First-principles data

According to r2SCAN+rVV10, Sr2ZnAs2 in Pmmn, orthorhombic has a magnetization M of 0.00 μB per atom.
According to r²SCAN, Bi2Ti4O11 in C2/c has a calculated electronic band gap of 2.56 eV. In experiments on Bi2Ti4O11 (C2/c), the optical gap is 3.24 eV (monoclinic, powder, UV-Vis diffuse reflectance).
According to r2SCAN+rVV10, for one domain at 0 K, K5Ti3O6F5 in P21, monoclinic has an absolute value of the piezoelectric charge constant d_33 along the c axis of 0.0 pC/N.
According to r²SCAN, RbB6 in Pm-3m, cubic has a calculated electronic band gap of 0.00 eV.
According to r2SCAN+rVV10, K2SiH2F4 in Imm2, orthorhombic has a cell volume per atom of 13.6 Å³ per atom.
According to r2SCAN+rVV10 with independent particles and HSE06's gap, at 589 nm, Ba3HfS5 in I4/mcm has a birefringence at 589 nm (if below the direct band gap) of 0.149 and a refractive index at 589 nm (for photon energies below the direct gap) of 2.60.
According to HSE, Nb2O5 in Pbam, orthorhombic has a magnetization M of 0.00 μB per atom.
At the derived from a calculation of effective masses (r2SCAN on HSE06+D3's structure, without spin-orbit coupling) level, HfNBr in Pmmn shows an average in-plane hole effective mass (r2SCAN) of 0.44 m_0.
According to r2SCAN+rVV10, InSe in Pnnm, orthorhombic has a density of 6.11 g/cc, an energy above the convex hull of competing phases of 16 meV/atom and a cohesive energy of 3.31 eV/atom. Measurements on InSe (phase not stated) find a density of 5560 kg/m³, or 5.56 g/cm³.
According to r²SCAN, ScMo3C3 in Pm-3m, cubic has a density of 7.51 g/cc, an energy above the convex hull of competing phases of 130 meV/atom, a cohesive energy of 6.46 eV/atom and a DOS at E_F of 0.38 per eV per atom.
According to r2SCAN+rVV10, BaBiSb2 in P4/mmm, tetragonal has an E_f of -0.53 eV/atom.
At the HSE level, Rb4PdS in I41/amd, tetragonal shows a calculated electronic band gap of 1.11 eV.
At the r²SCAN level, CsCdSb in P213, cubic shows a calculated electronic band gap of 0.89 eV.
According to HSE, NaSb(PO4)2 in C2/m, monoclinic has a calculated electronic band gap of 4.54 eV.
According to r²SCAN, OsS2 in Pnnm, orthorhombic has a magnetization M of 0.00 μB per atom.
According to r2SCAN+rVV10, CsPd2Se3 in R-3m, rhombohedral has a calculated electronic band gap of 0.83 eV.